First-principles data

When the gas-phase proton-transfer ligand exchange between MoOCl4 and CH3C(O)OH forming MoO(CH3C(O)O)Cl3 + HCl is calculated with ωB97X-D3(BJ), the reaction entropy change ΔS at 298 K and a pressure of 1 bar is -24.6 J/(mol K) and the change in zero-point energy on reaction is -12.2 kJ mol⁻¹.

We ran ωB97X-D3(BJ) on the gas-phase protolysis Mo(CH3O)F5 + CH3OH → Mo(CH3O)2F4 + HF and found that its reaction entropy change ΔS at 298 K and a pressure of 1 bar is -39.7 J/(mol K) and its change in zero-point energy on reaction is -4.1 kJ mol⁻¹.

When the homogeneous gas-phase protolytic reaction between SnH3(CH3) and H2 producing SnH4 and CH4 is calculated with ωB97X-D3(BJ), the reaction entropy change ΔS at 298 K and a pressure of 1 bar is 0.9 J/(mol K) and the change in zero-point energy on reaction is 12.3 kJ mol⁻¹.

We ran ωB97X-D3(BJ) on the homogeneous gas-phase protolytic reaction between IrCl3 and HCOOH producing Ir(HCOO)Cl2 and HCl and found that its reaction entropy change ΔS at 298 K and a pressure of 1 bar is -39.9 J/(mol K) and its change in zero-point energy on reaction is -9.9 kJ mol⁻¹.

We ran ωB97X-D3(BJ) on RhCl3 + SiH2Cl2 → RhHCl2 + SiHCl3 (gas-phase ligand exchange) (remark: a ground state's spin is unsure) and found that its reaction entropy change ΔS at 298 K and a pressure of 1 bar is 11.9 J/(mol K) and its change in zero-point energy on reaction is -3.4 kJ mol⁻¹.

When the gas-phase protolysis Si(CH3)(OH)3 + H2O → Si(OH)4 + CH4 is calculated with ωB97X-D3(BJ), the reaction entropy change ΔS at 298 K and a pressure of 1 bar is -30.9 J/(mol K) and the change in zero-point energy on reaction is 3.9 kJ mol⁻¹.

When the gas-phase reaction of MoCl4 with SiHCl3 giving the oxidative-addition product MoH(SiCl3)Cl4 is calculated with ωB97X-D3(BJ), the reaction entropy change ΔS at 298 K and a pressure of 1 bar is -179.6 J/(mol K) and the change in zero-point energy on reaction is 4.0 kJ mol⁻¹.

We ran ωB97X-D3(BJ) on the homogeneous gas-phase protolytic reaction between MoF6 and CH3OH producing Mo(CH3O)F5 and HF and found that its reaction entropy change ΔS at 298 K and a pressure of 1 bar is 2.4 J/(mol K).